DFT results

| crystal | case | theory | remark | result |
|---|---|---|---|---|
| amorphous SiO2 with 1.4 free OH per nm² | etch step (*O)3SiF + HF(g) → (*O)2SiF2 + *OH (HF breaking the Si-O back bond), at the Si that starts bonded to F at 1.58, O at 1.62, O at 1.64 and O at 1.66 Å, whose 1.66 Å bond breaks, 1.45 nm² cell | HSE06-D3(BJ)//r2SCAN+rVV10 | not checked against measurements; one patch of a glass that a learned potential made; one site of one small amorphous model; the surface is metastable, as it has a lower form | adsorption energy before reaction (negative if bound) -0.40 eV; reaction energy (from the separated reactants to the product) -1.88 eV; reaction energy (from the separated reactants to the product, at the best site found) -1.93 eV |
| H-terminated Si(110) | reaction SnCl2(g) + H* → SnHCl2* (insertion in a surface bond) at a surface Si atom, 1.25 nm² cell | rev-vdW-DF2//r2SCAN+rVV10 | not checked against measurements | adsorption energy before reaction (negative if bound) -0.57 eV; reaction energy (from the separated reactants to the product) -0.26 eV |
| fluorinated wurtzite ZnO(10-10), with 11.9 F per nm² | ligand transfer F* + Hacac → acac* + HF, which hands acac to a top Zn atom (originally bonded to 4 F and 1 O), 1.34 nm² cell | HSE06-D3(BJ)//r2SCAN+rVV10 | not checked against measurements; the surface is metastable, as it has a lower form | adsorption energy before reaction (negative if bound) -1.09 eV; reaction energy (from the separated reactants to the separated products) -0.39 eV; reaction energy (from the separated reactants to the adsorbed products, before desorption) -0.53 eV; desorption energy of the gaseous product 0.14 eV; reaction energy (from the separated reactants to the separated products, in the surface's lowest form found) -0.62 eV |
| hydrogen-passivated Si0.5Ge0.5(100)-2×1 surface with a single H bonded to every dimer atom | etch step (*Ge)2(*SiH)GeH + NF2(g) → (*Ge)2(*SiH)Ge• + NHF2(g) (NF2• taking H), 1.22 nm² cell | HSE06-D3(BJ)//r2SCAN+rVV10 with a ωB97M-V cluster correction | not checked against measurements; one random arrangement of the alloy | adsorption energy before reaction (negative if bound) -0.11 eV; reaction energy (from the separated reactants to the separated products) -0.22 eV; reaction energy (from the separated reactants to the adsorbed products, before desorption) -0.40 eV; desorption energy of the gaseous product 0.18 eV |
| beta-Si3N4 (0001) surface, 6.0 NH2/nm² + 6.0 NH/nm² | reaction N-H* + ZrCl4 → N-ZrCl3* + HCl (first ligand exchange), 1.50 nm² cell | rev-vdW-DF2//r2SCAN+rVV10 | not checked against measurements; other bonds change too | adsorption energy before reaction (negative if bound) -1.35 eV |
| 2×1-reconstructed clean Ge(001) surface at −1.5% biaxial in-plane strain | reaction SiHCl3(g) → SiHCl2* + Cl* (dissociative adsorption; the two halves go to the two atoms of one dimer) at whichever two nearby dimer atoms give the lowest path (bare Ge and bare Ge), 2.48 nm² cell | HSE06-D3(BJ)//r2SCAN+rVV10 | not checked against measurements | adsorption energy before reaction (negative if bound) -0.54 eV; reaction energy (from the separated reactants to the product) -1.84 eV |
| hydroxylated m-HfO2(-111) with 2.3 terminal and 2.3 bridging OH groups per nm² | reaction O-H* + SiMe3(NMe2) → O-SiMe3* + HNMe2 (first ligand exchange), 1.31 nm² cell | RPBE//r2SCAN+rVV10 | not checked against measurements | adsorption energy before reaction (negative if bound) 0.63 eV |
| hydrogen-terminated 4H-SiC (000-1) with bilayer-height steps | reaction NH2(g) + H* → NH3(g) (abstraction by a radical) at a surface Si atom at a step's edge, 2.62 nm² cell | rev-vdW-DF2//r2SCAN+rVV10 | not checked against measurements | adsorption energy before reaction (negative if bound) -0.27 eV; reaction energy (from the separated reactants to the separated products) -1.06 eV; reaction energy (from the separated reactants to the adsorbed products, before desorption) -1.30 eV; desorption energy of the gaseous product 0.24 eV |
| amorphous HfF4 | ligand transfer F* + Hhfac → hfac* + HF, which hands hfac to a top Hf atom (originally bonded to 6 F), 1.39 nm² cell | ωB97M-V//r2SCAN+rVV10 | not checked against measurements; one site of one small amorphous model | adsorption energy before reaction (negative if bound) -1.47 eV; reaction energy (from the separated reactants to the adsorbed products, before desorption) -0.07 eV; reaction energy (from the separated reactants to the separated products, in the surface's lowest form found) -0.68 eV |
| hydroxylated alpha-Al2O3 (0001) surface with 15.3 bridging OH groups per square nanometre | reaction O-H* + WCl5 → O-WCl4* + HCl (first ligand exchange), 1.37 nm² cell | RPBE//r2SCAN+rVV10 | not checked against measurements | adsorption energy before reaction (negative if bound) -0.15 eV; reaction energy (from the separated reactants to the separated products) -0.38 eV |
| amorphous AlOF | ligand transfer F* + SiHCl(CH3)2 → Cl* + SiHF(CH3)2, which hands Cl to a top Al atom (originally bonded to 4 F and 2 O), 1.39 nm² cell | r2SCAN+rVV10 | not checked against measurements; one site of one small amorphous model; the starting site has a lower form | adsorption energy before reaction (negative if bound) -0.81 eV; reaction energy (from the separated reactants to the separated products) -0.06 eV; reaction energy (from the separated reactants to the adsorbed products, before desorption) -1.21 eV; desorption energy of the gaseous product 1.15 eV |
| bare GaN(000-1)-2×2 surface with Ga adatoms | reaction GaCl3(g) → GaCl2* + Cl* (dissociative adsorption; GaCl2 goes to the N rest atom and Cl to the Ga adatom) at an adatom and the nearest rest atom (bare Ga and bare N), 1.05 nm² cell | r2SCAN+rVV10 | not checked against measurements | adsorption energy before reaction (negative if bound) -4.42 eV; reaction energy (from the separated reactants to the product) -4.54 eV |